compound  system  functional  remark  result
MgO(100) (clean surface)  N atom (bonded to 2 C and Hf, and to Mg of the surface; N-C 1.46 Å, N-Hf 2.15 Å, N-surface Mg 2.29 Å; one of 2 alike) of intact adsorbed Hf(NMe2)4, surface coverage 0.71 nm⁻²  r2SCAN ΔSCF on r2SCAN+rVV10 geometries  its lab check passed, but had no case like this  core-level N 1s binding energy (from the vacuum level of the adsorbate-free surface, calibrated to one measured line) 402.37 eV
TiN(111), with a full layer of O in the places of the next N  -  PBEsol ΔSCF on r2SCAN+rVV10 geometries  its lab check passed, but had no case like this; an idealized termination  core-level N 1s binding energy (interior line, in the bulk, from the Fermi level, calibrated to one measured line) 397.43 eV